According to G0W0 from r2SCAN (with r2SCAN's spin-orbit coupling added), monoclinic ZrHfCa₂O₆ (P2₁/c, monoclinic) has a calculated minimum direct band gap (G0W0+SOC) of 6.46 eV. At the G0W0 from r2SCAN (with r2SCAN's spin-orbit coupling added) level, monoclinic Sb₂SeS₂ (C2/m, monoclinic) shows a calculated minimum direct band gap (G0W0+SOC) of 1.91 eV and a calculated G₀W₀+SOC gap difference E_g(direct) − E_g(fundamental) of 0.21 eV. At the G0W0 from r2SCAN (with r2SCAN's spin-orbit coupling added) level, LaBiOS2 (R-3m) shows a calculated minimum direct band gap (G0W0+SOC) of 1.47 eV and a calculated G₀W₀+SOC gap difference E_g(direct) − E_g(fundamental) of 0.00 eV. According to G0W0 from r2SCAN (with r2SCAN's spin-orbit coupling added), orthorhombic ZnTl₂Te₂ (Ibam, orthorhombic) has a calculated minimum direct band gap (G0W0+SOC) of 1.51 eV and a calculated G₀W₀+SOC gap difference E_g(direct) − E_g(fundamental) of 0.46 eV. According to G0W0 from r2SCAN (with r2SCAN's spin-orbit coupling added), rhombohedral Zn₂Ca₆As₂Se₅ (R3̄m, rhombohedral) has a calculated minimum direct band gap (G0W0+SOC) of 1.78 eV and a calculated G₀W₀+SOC gap difference E_g(direct) − E_g(fundamental) of 0.00 eV. At the G0W0 from r2SCAN (with r2SCAN's spin-orbit coupling added) level, MgZn2In3Al4SnSbN12 (P1) shows a calculated minimum direct band gap (G0W0+SOC) of 2.48 eV and a calculated G₀W₀+SOC gap difference E_g(direct) − E_g(fundamental) of 0.00 eV. According to G0W0 from r2SCAN (with r2SCAN's spin-orbit coupling added), Y2ZnSe4 (Fd-3m) has a calculated minimum direct band gap (G0W0+SOC) of 1.47 eV and a calculated G₀W₀+SOC gap difference E_g(direct) − E_g(fundamental) of 0.00 eV. At the G0W0 from r2SCAN (with r2SCAN's spin-orbit coupling added) level, tetragonal Cd₃Mg₂TeSe₄ (I4̄m2, tetragonal) shows a calculated minimum direct band gap (G0W0+SOC) of 2.34 eV and a calculated G₀W₀+SOC gap difference E_g(direct) − E_g(fundamental) of 0.00 eV.